Task: estimate the PBEsol on rescaled r²SCAN geometries result for the V_Ru–H complex in cubic RuSi (ruthenium monosilicide) in Pm-3m, No. 221 (remark: not checked against measurements).
Answer: log10 of the vacancy concentration per host atom required to trap 50% of the H at 100 °C -13.6, log10 of the vacancy concentration per host atom required to trap 50% of the H at 400 °C -7.6 and log10 of the vacancy concentration per host atom required to trap 50% of the H at 800 °C -4.9

Task: estimate the r²SCAN+rVV10 on rescaled r²SCAN geometries result for the V_Au–H complex in cubic AuAl2 (purple gold) in Fm-3m, No. 225 (remark: not checked against measurements).
Answer: log10 of the vacancy concentration per host atom required to trap 50% of the H at 100 °C -13.6, log10 of the vacancy concentration per host atom required to trap 50% of the H at 400 °C -7.6 and log10 of the vacancy concentration per host atom required to trap 50% of the H at 800 °C -4.9

Task: estimate the r²SCAN+rVV10 on rescaled r²SCAN geometries result for the V_Ni–H complex in trigonal Ni2Al3 in P-3m1, No. 164 (remark: not checked against measurements).
Answer: log10 of the vacancy concentration per host atom required to trap 50% of the H at 100 °C -5.3, log10 of the vacancy concentration per host atom required to trap 50% of the H at 400 °C -3.3 and log10 of the vacancy concentration per host atom required to trap 50% of the H at 800 °C -2.3

Task: estimate the r2SCAN result for the V_Mo–H complex in cubic Mo3Al in Pm-3n, No. 223 (remark: not checked against measurements).
Answer: log10 of the vacancy concentration per host atom required to trap 50% of the H at 100 °C -12.2, log10 of the vacancy concentration per host atom required to trap 50% of the H at 400 °C -6.8 and log10 of the vacancy concentration per host atom required to trap 50% of the H at 800 °C -4.3

Q: What does RPBE on rescaled r²SCAN geometries give for H trapped at a vacancy of Ir in IrO2 in P42/mnm (remark: not checked against measurements)?
A: The log10 of the vacancy concentration per host atom required to trap 50% of the H at 100 °C is -22.6, the log10 of the vacancy concentration per host atom required to trap 50% of the H at 400 °C is -12.8 and the log10 of the vacancy concentration per host atom required to trap 50% of the H at 800 °C is -8.4.

Q: What does r2SCAN give for H trapped at a vacancy of Si in ZrSi2 in Cmcm (the lowest of the inequivalent Si sites) (remark: not checked against measurements)?
A: The log10 of the vacancy concentration per host atom required to trap 50% of the H at 100 °C is -13.8, the log10 of the vacancy concentration per host atom required to trap 50% of the H at 400 °C is -7.8 and the log10 of the vacancy concentration per host atom required to trap 50% of the H at 800 °C is -5.1.

Q: What does PBEsol on rescaled r²SCAN geometries give for the V_Nb–H complex in trigonal Nb2N (niobium subnitride) in P-31m, No. 162 (remark: not checked against measurements)?
A: The log10 of the vacancy concentration per host atom required to trap 50% of the H at 100 °C is -4.4, the log10 of the vacancy concentration per host atom required to trap 50% of the H at 400 °C is -2.6 and the log10 of the vacancy concentration per host atom required to trap 50% of the H at 800 °C is -1.7.

Q: What does PBEsol on rescaled r²SCAN geometries give for H trapped at a vacancy of Ti in TiSi2 in Cmcm (remark: not checked against measurements)?
A: The log10 of the vacancy concentration per host atom required to trap 50% of the H at 100 °C is -5.6, the log10 of the vacancy concentration per host atom required to trap 50% of the H at 400 °C is -3.1 and the log10 of the vacancy concentration per host atom required to trap 50% of the H at 800 °C is -1.9.

Task: estimate the r2SCAN result for the V_Al–H complex in tetragonal NbAl3 (niobium trialuminide) in I4/mmm, No. 139 (lowest-energy Al site) (remark: not checked against measurements; it has a very soft mode at the vacancy, so its vibrations are rough).
Answer: log10 of the vacancy concentration per host atom required to trap 50% of the H at 100 °C -13.2, log10 of the vacancy concentration per host atom required to trap 50% of the H at 400 °C -7.8 and log10 of the vacancy concentration per host atom required to trap 50% of the H at 800 °C -5.4

Task: estimate the RPBE on rescaled r²SCAN geometries result for the V_Ta–H complex in hexagonal TaN (tantalum mononitride) in P-6m2, No. 187 (remark: not checked against measurements).
Answer: log10 of the vacancy concentration per host atom required to trap 50% of the H at 100 °C -18.0, log10 of the vacancy concentration per host atom required to trap 50% of the H at 400 °C -10.3 and log10 of the vacancy concentration per host atom required to trap 50% of the H at 800 °C -6.8

Task: estimate the PBEsol on rescaled r²SCAN geometries result for the V_Rh–H complex in orthorhombic RhSi (rhodium monosilicide) in Pnma, No. 62 (remark: not checked against measurements).
Answer: log10 of the vacancy concentration per host atom required to trap 50% of the H at 100 °C -4.9, log10 of the vacancy concentration per host atom required to trap 50% of the H at 400 °C -2.8 and log10 of the vacancy concentration per host atom required to trap 50% of the H at 800 °C -1.7

Task: estimate the r²SCAN+rVV10 on rescaled r²SCAN geometries result for the V_Rh–H complex in cubic RhAl (rhodium aluminide) in Pm-3m, No. 221 (remark: not checked against measurements).
Answer: log10 of the vacancy concentration per host atom required to trap 50% of the H at 100 °C -12.2, log10 of the vacancy concentration per host atom required to trap 50% of the H at 400 °C -6.8 and log10 of the vacancy concentration per host atom required to trap 50% of the H at 800 °C -4.3